| formula | space group | case | method | remark | result |
|---|---|---|---|---|---|
| fluorinated (110) face of rutile-phase SnO₂ carrying 9.3 fluorine atoms per square nanometer | - | ligand transfer F* + HBr → Br* + HF, which hands Br to a top Sn atom (originally bonded to 5 O and 1 F), cell area 1.29 nm² | HSE06-D3(BJ)//r2SCAN+rVV10 | r2SCAN+rVV10 missed its lab check on barriers; sensitive to the slab's thickness | energy barrier from the adsorbed state 0.94 eV; saddle-point energy relative to the separated reactants 0.59 eV; reverse activation barrier relative to the adsorbed products 1.47 eV |
| regular Hf atom (as a self-trapping site) near the interface of amorphous HfO2 on amorphous InGaZn4O7 | - | at a depth of 0.6 Å in amorphous HfO₂ from interface 1, 5-fold coordinated by O | TASK | one site in one model; shallow levels aren't counted | most stable charge state over the full E_F range of the a-InGaZn₄O₇ bandgap 0.00 e |
| 4H-carborundum | P6₃mc, no. 186 | Mg–Si complex (MgSi–SiC), 4H polytype, charge +4, Cs symmetry, local vibrational mode: the highest of 2 found about its light atoms, mostly of atoms other than the defect's Si, in a phonon gap | HSE06 at r2SCAN's lattice | its lab check passed, but had no case like this; further local modes may be missing | ν_harm 676 cm-1 |
| amorphous In-Ga oxide (In:Ga = 1:5) | - | O atom (bonded to 1 In and 2 Ga; 3.92 Å from the defect) at an O vacancy (charge 0; the missing O was bonded to 3 Ga; nearest metals Ga at 1.5 Å, Ga at 1.5 Å, Ga at 3.4 Å, Ga at 3.7 Å and Ga at 3.7 Å) | DFT (r2SCAN) | such values missed their lab check; a learned potential made the glass; includes a lasting rearrangement of the glass | ¹⁷O QCC (C_Q) 5.36 MHz; η (EFG) 0.34 |
| argutite (germanium(IV) oxide) | - | Al–H complex (Al_Ge–Hᵢ), q = 0, point group C1 | RPBE at r2SCAN's lattice | - | bond length r(H–O) in the defect centre 0.993 angstrom; H···O distance from the defect H atom to the nearest acceptor it points toward 1.906 angstrom; average Al–O bond length over 4 bonds to the defect Al 1.863 angstrom |
| V_O–NH complex near the a-SiO₂/β-Ga₂O₃(-201) interface | - | 1.0 Å from interface 1 on the β-Ga₂O₃ side | HISS | one site in one model; the passivant doesn't stay bonded at the defect; the same calculation in HSE06 missed its lab check | defect transition energy (+1/0) measured upward from the top of the β-Ga₂O₃ valence band 2.09 eV |
| sinoite (disilicon dinitride oxide) | - | substitutional Ti on the Si site (TiSi), spin magnetic moments of 0 and 1 μB in charge states 0 and -1, respectively | HISS | - | ΔQ in the one-dimensional configuration coordinate diagram (0/-1) 1.69 amu^½ Å; largest atom displacement on changing charge state, 0/-1 0.22 angstrom |
| RuTi | Pm-3m, no. 221 | vacancy-mediated migration of Y, begun from Y on an Ru site and an Ru vacancy, lowest pair configuration with Y relocated to an Ti site | DFT (r2SCAN) | a structure wasn't relaxed in its final electronic state | QTAIM charge of Y in the ground-state configuration 1.41 e; μ(Y) in the lowest-energy state 0.07 μ_B; defect relaxation volume in the ground state 9.7 Å3; minimum Y-Ru distance in the ground state 2.71 angstrom; minimum Y-Ti distance in the ground state 2.94 angstrom |
| gas-phase protolysis SiH3N(CH3)2 + (CH3)2NNH2 → SiH2(N(CH3)2)(NHN(CH3)2) + H2 | - | - | CCSD(T)//ωB97X-D3(BJ) | the same calculation in ωB97M-V missed its lab check on activation energies | enthalpy of activation at 298 K (singlet pathway, from separated reactants) 145.6 kJ/mol |
| Sn substituted for Si at the (211) twin boundary of C11b-type WSi₂ | - | one impurity atom per 0.85 nm² | DFT-PBEsol | not checked against measurements | E_seg at the most stable segregation site, relative to a substitutional site in bulk WSi₂ (negative if bound) -1.11 eV |
| interstitial O at the coincidence interface of Pnma NiSi(010) with Ta-terminated WC-type TaN(0001) | - | 1.42 nm² of interface per solute atom, surface cell ratio 5:19, relative rotation 7.4°, residual TaN strain 3.5% / -3% | RPBE | not checked against measurements; an idealized interface, with no sites tried inside the TaN | segregation energy from its most stable form, which pushes one Ni off its site into an interstice, in bulk NiSi (negative if bound) (most stable site) -2.90 eV |
| reaction MoBr₄* + SiCl₃* → MoBr₃* + SiBrCl₃* on Si-terminated hexagonal MoSi₂(10-11) | - | - | r2SCAN+rVV10//rev-vdW-DF2 | the same calculation in rev-vdW-DF2 missed its lab check; the surface itself rearranges | activation barrier with respect to the separately adsorbed reactants 1.99 eV |
| zirconium(IV) carbide | Fm-3m, no. 225 | vacancy-mediated migration of Ta, at a Zr lattice site with a paired Zr vacancy, rich limits bounded by the pure elements or by spontaneously forming vacancies, no competing compounds included | RPBE on r2SCAN geometries | the same calculation in r2SCAN missed its lab check; a lower path may be missing; diffusion in real samples may be far faster | diffusion activation energy at the equilibrium vacancy concentration under Zr-rich conditions 11.59 eV; diffusion activation energy at the equilibrium vacancy concentration under C-rich conditions 10.71 eV |
| BAs (F-43m) with Be on 3.12% of the B sites (1.1×10²¹ cm⁻³) | - | periodic array of neutral dopants, at the undoped r2SCAN lattice, no spin-orbit coupling | TASK on r2SCAN geometries | not checked against measurements | distance of the Fermi level below the top of the valence band when as many holes are added to the undoped host's rigid bands 0.440 eV; rigid-band density of states at the Fermi level of the undoped host at the same hole concentration 4.2e+21 per eV per cm³ |
| the gas-phase reaction cyclo[CH2CH2CHCHCHCHCHCH] → cyclo[CH2CHCHCHCHCHCHCH] + H | - | - | RPBE//PBE0-D3(BJ) | - | ΔH_rxn at 298 K 206.5 kJ/mol |
| a-InGaZnO (In:Ga:Zn = 3:2:1) | - | In atom (neighbours O at 2.10, 2.12, 2.14, 2.15 and 2.18 Å; nearest metal Zn at 3.10 Å; 4.58 Å from the defect) at an O vacancy with one H 3.3 Å away (charge 0; as H on metal; the missing O was bonded to 1 Ga and 3 Zn; the metals nearest to the vacant site are Ga at 1.7 Å, In at 1.9 Å, Zn at 2.2 Å, Ga at 3.3 Å and In at 3.8 Å) | HSE06 on r2SCAN geometries | a learned potential made the glass; this form is never the stable one in HSE06 | integrated s spin density within the atom's PAW sphere 0.003 electrons; spin-up minus spin-down p occupancy of the atom's PAW sphere 0.002 electrons; d-orbital spin population in the atom's PAW sphere 0.001 electrons |